compound; space group; case; method; largest spin moment on one atom [μB]
monoclinic MoPO₅; C2/c, #15; under an applied pressure of 8 GPa; SCAN0; 0.887
tetragonal CrPd₅Te; P4/mmm, #123; -; HSEsol; 3.794
orthorhombic Co₂SbAsO₆; Cmcm, #63; -; DFT (r2SCAN); 2.680
monoclinic K₃CeSb₂S₈; P2₁/c, #14; -; HSEsol; 0.979
BaNi2Ge2O8; P-3; -; PBE+U; 2.120
tetragonal Cs₂RbFeF₆; I4/m, #87; AFM, alternating (001) planes; hybrid DFT (HSE06); 4.346
Ba3Fe2SnO9; P-3m1; -; DFT (LDA); 2.933
rhombohedral NiZrO₃; R3̄, #148; -; SCAN; 1.690